- NaAlPH [P63mc], neutral Cu interstitial, 72-atom cell: PBEsol (remark: doubtful) total magnetization of the cell 0.155 μB, largest local magnetic moment (spin contribution) 0.001 μB
- Co1 Ge1 Ti1 [P31m], point defect Ru_Ge (next to 3 Co and 6 Ti), 1 in 9: r²SCAN+rVV10 (remark: doubtful) substitution energy E_sub 1.8 eV
- AsSe2 [C2/m], sheet, 1 layer: r²SCAN+D3(BJ) electron affinity χ 4.1 eV
- chalcopyrite ZnSiAs₂ [I4̄2d]: r2SCAN unit-cell edge length a 5.610 Å, length of lattice vector c 10.91 Å; vs experimental value: a = 5.61, c = 10.88 Å (chalcopyrite, 298 K)
- LaIrRhSnP [P4/nmm], neutral Sn-on-Rh antisite, 30-atom cell: HSE12 DOS within ~0.4 eV of EF 0.289 states/eV per atom
- Fe1 Mn1 O6 Sr2 [P4/mmm], neutral point defect v_O (next to 1 Fe and 1 Mn), 40-atom cell, from the pure elements: r²SCAN+rVV10 energy of formation 1.7 eV
- SrPtZn [P4/nmm], (100) surface, 6.5 Å film: r2SCAN workfunction 3.3 eV
- NiAs-type AlP [P63/mmc], B substituting for Al, 1 in 18: PBEsol substitution energy E_sub 2.3 eV
- Ag5 Pt7 [C2/m], neutral point defect v_Ag (site 3 of 3), 36-atom cell: AM05 DOS within ~0.4 eV of EF 0.718 states/eV per atom
- Ga1 N5 Sc3 Y1 [Imm2]: r2SCAN hole conductivity effective mass (directional harmonic mean) 0.428 m0
- fcc Ag (311) surface, 9.8 Å film: SCC-DFTB (tight binding) surface energy 1.2 J m⁻²; vs experimental value: Ag (Fm-3m): mean surface energy = 1.14 J/m² (crystal-vapor)
- Ag2 Au1 In1 Sc4 [R3̄m], neutral point defect v_Ag, 32-atom cell, from the pure elements: HSE06 (remark: doubtful: it includes the strain energy of another functional's geometry) energy of formation 1.2 eV
- Hf1 Si2 [C2/c], point defect Sn_Si (next to 4 Hf and 4 Si), 1 in 20: vdW-DF2 DOS within ~0.4 eV of EF 0.274 states/eV per atom
- ordered Mg₀.₅Zn₀.₅Ni₂ [F4̄3m], point defect Ag_Zn, 1 in 4: r2SCAN DOS within ~0.4 eV of EF 0.894 states/eV per atom
- ordered MgSiP₀.₅As₁.₅ [C2]: r2SCAN calculated max. energy gap near EF 1.522 eV, calculated energy separation between the highest filled and lowest empty states 1.522 eV
- BaAu2 [I41/amd], (110) surface, 4.7 Å film: HSE06 calculated energy band gap 0.0 eV